the aqueous cleavage of the Ti-O bond of Ti(OH)3-OTi(OH)3 (a cluster model of TiO2) by H2O2 (keeping its O-O bond), 3 further explicit waters, etchant at 1 mol/L, a path on which the metal first binds the new group | ωB97M-V/SMD//B3LYP-D4 (remark: this method missed its lab check; the metal has fewer neighbors than in many solids, so may react far more easily than its film; the metal may hold too few waters; ωB97M-V's barriers on metals are below measured ones; forms with a further bridge, which can be much lower, were left out) | effective activation Gibbs energy at 25 °C (maximum rise above the lowest preceding minimum, reactants included) 47.0 kJ/mol | log10(k_Eyring/s⁻¹) per bond at 25 °C with 1 mol/L etchant 4.6
Si–O bond breaking in Si(OH)3-OSn(OH)3 (a cluster representing tin silicate) via H3O⁺-assisted hydrolysis in water, 3 further explicit waters, etchant at 1 mol/L, an alternative to the lowest path found, associative path | LC-ωPBE-D3(BJ)/SMD//B3LYP-D4 (remark: this method missed its lab check; the metal has fewer neighbors than in many solids, so may react far more easily than its film; the metal may hold too few waters; forms with a further bridge, which can be much lower, were left out) | effective activation Gibbs energy at 25 °C (maximum rise above the lowest preceding minimum, reactants included) 61.6 kJ/mol
Si-O bond breaking by acid hydrolysis (H3O⁺, aqueous) in the Si(OH)2F-OSi(OH)3 cluster model of SiO2, 4 further explicit waters, etchant at 1 mol/L, associative path | ωB97M-V/SMD//B3LYP-D4 (remark: this method missed its lab check; probably too high, as the hydronium must stay beside the bond) | effective activation Gibbs energy at 25 °C (maximum rise above the lowest preceding minimum, reactants included) 68.2 kJ/mol | log10(k_Eyring/s⁻¹) per bond at 25 °C with 1 mol/L etchant 0.9 | base-10 logarithm of the second-order rate constant per bond in L/(mol·s) from the Eyring equation at 25 °C and infinite dilution 0.9
aqueous-phase scission of the tungsten–oxygen bond in WO2(OH)-OWO2OH (a molecular model for WO3) by H2O2 (whose oxygen–oxygen bond stays intact), 3 further explicit waters, etchant at 1 mol/L, an alternative to the lowest path found, a path on which the metal first binds the new group | PBE0-D3(BJ)/SMD//B3LYP-D4 (remark: this method missed its lab check; the metal has fewer neighbors than in many solids, so may react far more easily than its film; the metal may hold too few waters; ωB97M-V's barriers on metals are below measured ones; forms with a further bridge, which can be much lower, were left out) | effective activation Gibbs energy at 25 °C (maximum rise above the lowest preceding minimum, reactants included) 67.3 kJ/mol
acetic acid-induced Si–O scission in Si(OSiH3)2F-OSiH3 (a cluster mimicking SiO2) in aqueous medium, 3 further explicit waters, etchant at 1 mol/L, an alternative to the lowest path found, associative path | LC-ωPBE-D3(BJ)/SMD//B3LYP-D4 (remark: this method missed its lab check) | effective activation Gibbs energy at 25 °C (maximum rise above the lowest preceding minimum, reactants included) 80.2 kJ/mol
aqueous Si-N bond cleavage of Si(NH2)2-NH within the ring cluster Si(NH2)2NH(SiH2NH)3 (silicon nitride model) by F⁻, 3 further explicit waters, etchant at 1 mol/L, associative path | LC-ωPBE-D3(BJ)/SMD//B3LYP-D4 (remark: this method missed its lab check; ωB97M-V's Si-N barriers are far below those from measured etch rates) | effective activation Gibbs energy at 25 °C (maximum rise above the lowest preceding minimum, reactants included) 92.6 kJ/mol | log10(k_Eyring/s⁻¹) per bond at 25 °C with 1 mol/L etchant -3.4
Ge-Si bond breaking by acid hydrolysis (H3O⁺, aqueous) in the GeH(OH)2-SiH3 cluster model of SiGe, 3 further explicit waters, etchant at 1 mol/L, an alternative to the lowest path found, direct path with no adduct | ωB97M-V/C-PCM//B3LYP-D4 (remark: this method missed its lab check; probably too high, as the hydronium must stay beside the bond; ωB97M-V's barriers for Ge and SiGe are far above those from measured etch rates) | effective activation Gibbs energy at 25 °C (maximum rise above the lowest preceding minimum, reactants included) 215.6 kJ/mol
oxidation of the Si–H bond in the silicon cluster model Si(SiH3)3–H by aqueous H2O2, 1 further explicit water, etchant at 1 mol/L, multistep oxidation | DLPNO-CCSD(T)/CBS//B3LYP-D4 plus ωB97M-V/SMD solvation (remark: this method missed its lab check) | effective activation Gibbs energy at 25 °C (maximum rise above the lowest preceding minimum, reactants included) 165.5 kJ/mol | log10(k_Eyring/s⁻¹) per bond at 25 °C with 1 mol/L etchant -16.2
the aqueous oxidation of the Ge-Ge bond of GeH(GeH3)(OH)-GeH3 (a cluster model of germanium) by H2O2 with NH3, 3 further explicit waters, etchant at 1 mol/L, its parts already together, an alternative to the lowest path found, multistep oxidation | ωB97M-V/SMD//B3LYP-D4 (remark: this method missed its lab check; ωB97M-V's barriers for Ge and SiGe are far above those from measured etch rates) | effective activation Gibbs energy at 25 °C (maximum rise above the lowest preceding minimum, reactants included) 118.6 kJ/mol
breaking of the Si-O bond in SiF3-OAl(OH)3⁻ by HF2⁻ in aqueous solution, with the anion as a cluster model of a silicate of Al, 3 further explicit waters, etchant at 1 mol/L, an alternative to the lowest path found, associative path | ωB97M-V/SMD//B3LYP-D4 (remark: this method missed its lab check; continuum solvation is poor at so high a charge; the metal has fewer neighbors than in many solids, so may react far more easily than its film; the metal may hold too few waters; forms with a further bridge, which can be much lower, were left out) | effective activation Gibbs energy at 25 °C (maximum rise above the lowest preceding minimum, reactants included) 50.8 kJ/mol
the aqueous cleavage of the Si-N bond of Si(OSiH3)2(NH2)-NHSiH3 (a cluster model of silicon oxynitride) by OH⁻ with N(CH3)4⁺, 3 further explicit waters, etchant at 1 mol/L, its parts already together, an alternative to the lowest path found, associative path | ωB97M-V/SMD//B3LYP-D4 (remark: this method missed its lab check; ωB97M-V's Si-N barriers are far below those from measured etch rates) | effective activation Gibbs energy at 25 °C (maximum rise above the lowest preceding minimum, reactants included) 70.3 kJ/mol
aqueous cleavage of the Si-Si bond of SiF-Si at a corner of a ten-atom cage cut from silicon and capped with H, as on a (111) face (a cluster model of silicon) by water (helped by NH3), 3 further explicit waters, etchant at 1 mol/L, associative path | ωB97M-V/C-PCM//B3LYP-D4 (remark: this method missed its lab check) | effective activation Gibbs energy at 25 °C (maximum rise above the lowest preceding minimum, reactants included) 54.8 kJ/mol | log10(k_Eyring/s⁻¹) per bond at 25 °C with 1 mol/L etchant 3.2
aqueous cleavage of the Si-Si bond of SiH(OSiH3)(SiH3)-SiH3 (a cluster model of silicon's native oxide) by acid hydrolysis with H3O⁺, 3 further explicit waters, etchant at 1 mol/L, an alternative to the lowest path found, associative path | PBE0-D3(BJ)/SMD//B3LYP-D4 (remark: this method missed its lab check; probably too high, as the hydronium must stay beside the bond) | effective activation Gibbs energy at 25 °C (maximum rise above the lowest preceding minimum, reactants included) 171.5 kJ/mol
the aqueous cleavage of the In-N bond of In(OH)2(H2O)-NHIn(OH)2(H2O) (a cluster model of InN) by water, 3 further explicit waters, in pure water, hydrolysis | PBE0-D3(BJ)/SMD//B3LYP-D4 (remark: this method missed its lab check; the metal has fewer neighbors than in many solids, so may react far more easily than its film; the metal may hold too few waters; ωB97M-V's barriers on metals are below measured ones; forms with a further bridge, which can be much lower, were left out) | effective activation Gibbs energy at 25 °C (maximum rise above the lowest preceding minimum, reactants included) 51.2 kJ/mol | decadic logarithm of the Eyring–Polanyi rate per bond in s⁻¹ at 25 °C in neat water 3.8
the aqueous cleavage of the Si-N bond of SiH(OH)2-NHSiH3 (a cluster model of silicon nitride) by HF2⁻ with NH4⁺, 3 further explicit waters, etchant at 1 mol/L, its parts already together, associative path | LC-ωPBE-D3(BJ)/SMD//B3LYP-D4 (remark: this method missed its lab check; ωB97M-V's Si-N barriers are far below those from measured etch rates) | effective activation Gibbs energy at 25 °C (maximum rise above the lowest preceding minimum, reactants included) 46.9 kJ/mol | log10 of the reaction rate per bond in 1/s from the Eyring equation at 25 °C with the preassociated etchant complex at 1 M 4.6
the aqueous cleavage of the Sn-O bond of Sn(OH)3-OIn(OH)2(H2O) (a cluster model of an oxide of In, Ga, Zn or Sn, such as IGZO or ITO) by H2O2 (keeping its O-O bond), 3 further explicit waters, etchant at 1 mol/L, a path on which the metal first binds the new group | PBE0-D3(BJ)/SMD//B3LYP-D4 (remark: this method missed its lab check; the metal has fewer neighbors than in many solids, so may react far more easily than its film; the metal may hold too few waters; ωB97M-V's barriers on metals are below measured ones; forms with a further bridge, which can be much lower, were left out) | effective activation Gibbs energy at 25 °C (maximum rise above the lowest preceding minimum, reactants included) 40.9 kJ/mol | log10(k_Eyring/s⁻¹) per bond at 25 °C with 1 mol/L etchant 5.6
the aqueous cleavage of the Si-N bond of Si(OSiH3)(NH2)2-NHSiH3 (a cluster model of silicon oxynitride) by two HF, 3 further explicit waters, etchant at 1 mol/L, its parts already together, an alternative to the lowest path found, associative path | LC-ωPBE-D3(BJ)/SMD//B3LYP-D4 (remark: this method missed its lab check; ωB97M-V's Si-N barriers are far below those from measured etch rates) | effective activation Gibbs energy at 25 °C (maximum rise above the lowest preceding minimum, reactants included) 58.9 kJ/mol
the aqueous oxidation of the Si-Ge bond of SiF3-Ge(GeH3)3 (a cluster model of SiGe) by peracetic acid, 3 further explicit waters, etchant at 1 mol/L, multistep oxidation | ωB97M-V/SMD//B3LYP-D4 (remark: this method missed its lab check; ωB97M-V's barriers for Ge and SiGe are far above those from measured etch rates) | effective activation Gibbs energy at 25 °C (maximum rise above the lowest preceding minimum, reactants included) 53.5 kJ/mol | log10(k_Eyring/s⁻¹) per bond at 25 °C with 1 mol/L etchant 3.4 | base-10 logarithm of the second-order rate constant per bond in L/(mol·s) from the Eyring equation at 25 °C and infinite dilution 3.4
the aqueous cleavage of the Si-Si bond of SiHF2-SiH3 (a cluster model of silicon) by acid hydrolysis with H3O⁺, 3 further explicit waters, etchant at 1 mol/L, an alternative to the lowest path found, direct path with no adduct | r2SCAN-D4/SMD//B3LYP-D4 (remark: this method missed its lab check; probably too high, as the hydronium must stay beside the bond) | effective activation Gibbs energy at 25 °C (maximum rise above the lowest preceding minimum, reactants included) 143.2 kJ/mol
the aqueous oxidation of the Si-Si bond of SiH(OSiH3)(SiH3)-SiH3 (a cluster model of silicon's native oxide) by H2SO5, 3 further explicit waters, etchant at 1 mol/L, its parts already together, an alternative to the lowest path found, one-step oxidation | ωB97M-V/SMD//B3LYP-D4 (remark: this method missed its lab check) | effective activation Gibbs energy at 25 °C (maximum rise above the lowest preceding minimum, reactants included) 120.0 kJ/mol
Si-N bond-breaking reaction in wet etching of silicon nitride by aqueous HF plus H3O⁺ (cluster model SiF3-NHSiF3), 3 further explicit waters, etchant at 1 mol/L, its parts already together, associative path | PBE0-D3(BJ)/SMD//B3LYP-D4 (remark: this method missed its lab check; rough, as its top isn't a saddle; ωB97M-V's Si-N barriers are far below those from measured etch rates) | effective activation Gibbs energy at 25 °C (maximum rise above the lowest preceding minimum, reactants included) 31.8 kJ/mol | log10 of the reaction rate per bond in 1/s from the Eyring equation at 25 °C with the preassociated etchant complex at 1 M 7.2
Si–N bond cleavage in the silicon nitride cluster model Si(NHSiH3)(NH2)2-NHSiH3 by HF with HCl in aqueous solution, 3 further explicit waters, etchant at 1 mol/L, its parts already together, associative path | ωB97M-V/SMD//B3LYP-D4 (remark: this method missed its lab check; probably overstates the barrier, as another protonated group would leave first; ωB97M-V's Si-N barriers are far below those from measured etch rates) | effective activation Gibbs energy at 25 °C (maximum rise above the lowest preceding minimum, reactants included) 56.4 kJ/mol | log10 of the reaction rate per bond in 1/s from the Eyring equation at 25 °C with the preassociated etchant complex at 1 M 2.9
germanium-silicon bond oxidation by an aqueous etchant of H2O2 plus HF in the GeH(SiH3)2-SiH3 cluster used to model SiGe, 3 further explicit waters, etchant at 1 mol/L, its parts already together, an alternative to the lowest path found, one-step oxidation | LC-ωPBE-D3(BJ)/SMD//B3LYP-D4 (remark: this method missed its lab check; ωB97M-V's barriers for Ge and SiGe are far above those from measured etch rates) | effective activation Gibbs energy at 25 °C (maximum rise above the lowest preceding minimum, reactants included) 151.6 kJ/mol
Si–Si bond scission by OH⁻ in water for the silicon model cluster SiF3–SiH2OH, 3 further explicit waters, etchant at 1 mol/L, associative path | DLPNO-CCSD(T)/CBS//B3LYP-D4 plus ωB97M-V/SMD solvation (remark: this method missed its lab check) | effective activation Gibbs energy at 25 °C (maximum rise above the lowest preceding minimum, reactants included) 108.7 kJ/mol | log10(k_Eyring/s⁻¹) per bond at 25 °C with 1 mol/L etchant -6.2